[one-shot HSE06 on r2SCAN+rVV10 orbitals and geometries] a free-standing (101) film of 6 cation layers cut from anatase (I41/amd) TiO2, 2×1 cell, bare, doped with 1 Sr for Ti and 1 O vacancy per 39 Å² cell, dopants in the outermost cation layer (remark: not checked against measurements; includes a lasting rearrangement of the host): solution energy (taking up rock-salt SrO and giving off rutile TiO2) = 0.063 eV per Sr
[r2SCAN meta-GGA] alpha-quartz GeO2 [P3121], Al on Ge's site, net spin 1 μB at charge 0 and 0 μB at charge -1 (remark: such barriers missed their lab check, and real ones can be far lower): electron capture barrier E_b (classical, CCD, initial charge state q = 0) = 1.88 eV
[r2SCAN meta-GGA] InGaZnO4:La (R3m, 11.1% substitution on the Zn site, [La] = 1.4×10²¹ cm⁻³), layered Ga/Zn ordering, periodically repeated neutral impurities, r2SCAN lattice of the pure host crystal, spin-orbit coupling not included (remark: not checked against measurements): Fermi velocity relative to that of the undoped band, corrected for supercell zone folding = 0.99, Bloch character of the unfolded band at the Fermi energy = 94 %, contribution of lanthanum orbitals to the band on the Fermi surface (FS) = 1.1 %, percentage contribution of the replaced atom to the undoped band at the Fermi level = 0.8 %
[PBEsol on r2SCAN geometries] cubic RuSi [No. 221], nickel hopping between interstitial positions (remark: not checked against measurements): activation energy for migration in three dimensions = 0.37 eV, dissolution energy of Ni at the rate-limiting saddle point (reference: bulk nickel) = 5.94 eV
[ωB97M-V/SMD//B3LYP-D4] Si–B scission in SiF3–BH3⁻ by OH⁻ in aqueous solution (cluster model for boron-doped Si), plus 3 explicit H2O, etchant conc. 1 M, proceeding associatively (remark: this method missed its lab check; continuum solvation is poor at so high a charge): contribution of the gas-phase electronic energy to Δ‡G at T = 25 °C = 321.2 kJ/mol, continuum solvation contribution to the Gibbs energy of activation at 25 °C = -277.1 kJ/mol, zero-point correction to the Gibbs free energy barrier at 25 °C = 9.4 kJ/mol, thermal enthalpy term in the activation free energy at 25 °C = -6.3 kJ/mol, −TΔS‡ at 25 °C = 67.8 kJ/mol
[PBEsol at r2SCAN's lattice] cubic Sc2O3 [Ia-3], N on O's site next to a vacancy of Sc, charge +4, C1 symmetry, local vibrational mode: the 2nd highest of 5 found about its light atoms (remark: its lab check passed, but had no case like this): harm. freq. = 1326 1/cm
[r2SCAN ΔSCF on r2SCAN+rVV10 geometries] Ge(100)-(2×1) slab with one OH at the same end of every dimer in a row and one H at the opposite end, N atom (in C6H18N3Zr; bonded to 2 C and Zr; one of 3 alike) of the adsorbed product of the step O-H* + Zr(NMe2)4 → O-Zr(NMe2)3* + HNMe2, coverage = 0.78/nm2 (remark: its lab check passed, but had no case like this; the product may have lower forms): N 1s binding energy (referenced to the vacuum level of the adsorbate-free surface, calibrated to one measured line) = 402.56 eV
[PBEsol on HSE06 geometries] orthorhombic HfO2 [No. 29], complex formed by a substitutional nitrogen impurity at the oxygen site and a substitutional nitrogen impurity at the oxygen site, charge +3, spin 1/2, on the O site with 3 Hf at a mean 2.10 Å and the O site with 4 Hf at a mean 2.18 Å, about C1 symmetry, nucleus: O with 4 Hf at 2.14 to 2.28 Å, 4.39 Å from the atom with the most spin (remark: the electron may be partly the host's own): a_iso(¹⁷O) = -3.03 MHz, electron–nuclear dipolar coupling constant T for ¹⁷O (A∥ = A_iso + 2T) = -1.57 MHz, ∫(ρ↑ − ρ↓) dV over the atom's Voronoi cell = 0.010 electrons
[PBEsol + Landauer transport] Mg solute at the Σ9 (114)[1-10] STGB in fcc Cu, substitutional solute on the Cu site, 0.92 atoms nm⁻² (remark: the same calculation in r2SCAN missed its lab check on pure metals' clean boundaries; a lower structure may exist; may not be converged): solute-induced increase in specific grain boundary resistance = 0.006 fΩ m², AR = 0.124 fΩ m², mean electron reflection probability = 12.4 %, G/A (Landauer) = 0.9951 ×10¹⁵ S/m²
[PBE0-D3(BJ) on r2SCAN+rVV10 geometries] amorphous TiSi2O6, one H2O molecule, at one cell's bottleneck, in a ring of 1 Ti, 5 Si and 6 O atoms, centred 1.7 Å from the nearest atom of the undisturbed glass, closest contact H to O 1.68 Å (remark: not checked against measurements; a learned potential made the glass): energy barrier for permeation from the gas phase to the highest saddle point on the most favourable path through the glass = 0.40 eV, diffusion energy barrier ΔE_diff (top of the easiest pathway through the glass, with the lowest-energy site as zero) = 1.05 eV
[r2SCAN+rVV10] polar orthorhombic ZrO2 (space group Pca2_1) with 6.25% of the cations replaced by V and 3.12% of the anions replaced by N, stress-free, Zr30V2O62N2 SQS supercell, one configuration: volume per cation = 33.82 Å^3, average polar anion displacement relative to the fluorite structure = 0.263 Å
[optB88-vdW//rev-vdW-DF2] SiH2I2* → SiH2I* + I* over Ni-terminated δ-phase Ni2Si(100) (setting b < a < c) carrying 22.9 Ni atoms nm⁻², cell cross-section 1.05 nm^2 (remark: the same calculation in rev-vdW-DF2 missed its lab check on clean surfaces' barriers; the saddle is mainly another motion than the bond's breaking; further bonds break past the saddle): transition-state energy relative to the gas-phase reactant = -1.53 eV
[one-shot HSE06 on r2SCAN+rVV10 orbitals and geometries] free-standing Hf0.5Zr0.5O2 slab (parent phase: non-polar orthorhombic Pbcn, orientation: (101), cation layers: 8), indexed with a = 4.9 Å, b = 5.7 Å, c = 5.2 Å, alternating Hf/Zr layers, coverage of 2 H2O per 41 Å² surface cell on each side (remark: the same calculation in r2SCAN+rVV10 missed its lab check; the bare film is only metastable; it may have no barrier to the lower form; only metastable): adsorption energy per H2O relative to the bare film (negative if favorable) = -1.551 eV
[r2SCAN+rVV10] Si0.5Ge0.5(100)-(2×1):H with one H per dimer atom, C atom (in CH3; bonded to 3 H, and to Si of the surface) of reacted ZnMe2 (split into CH3Zn (on Ge) and CH3 (on Si)), coverage = 0.82/nm2 (remark: one random arrangement of the alloy; other products may be lower): C-H bond distance = 1.09 Å, C–Si bond length to the surface = 1.88 Å, Δz above the uppermost heavy atom of the adsorbate-free surface = 1.7 Å
[r2SCAN molecular dynamics] β-Si3N4 (0001) face with 6.0 Si–H/nm² plus 6.0 NH/nm², one impact of a neutral 25 eV Ar atom, normal incidence, aimed 0.1 Å from the highest Si atom, on a line passing 0.90 Å from an H 1.0 Å above the top and 0.10 Å from an Si 0.1 Å below the top, slab at 0 K, depths below the host's highest atom, negative above it (remark: one trajectory, not a mean): depth of the impinging particle after 1.2 fs of simulation time = -3.83 Å, depth of the impinging particle after 7.1 fs of simulation time = -3.18 Å, depth of the impinging particle after 13 fs of simulation time = -2.54 Å, depth of the impinging particle after 18.9 fs of simulation time = -1.93 Å, depth of the impinging particle after 26.3 fs of simulation time = -1.27 Å, depth of the impinging particle after 28.4 fs of simulation time = -1.15 Å
[RPBE at r2SCAN's lattice] hexagonal La2O3 [P-3m1], interstitial H, charge -1, D3d symmetry: ⟨d(H–O)⟩ (defect H, 6 neighbors, 70-site cell, 1 k-point) = 2.560 Å